ωB97X-D3(BJ) predicts that the gas-phase ligand exchange PtH3F3 + BH3 → PtH4F2 + BH2F (remark: a species has a lower, rearranged form; a species is a high-lying triplet, not what would really form) has a length of the newly formed Pt–H bond in the first product of 1.61 Å, a Mayer bond order of the first product's new platinum–hydrogen bond of 0.74 and a Hirshfeld charge q(Pt) in the first product of 0.53 e.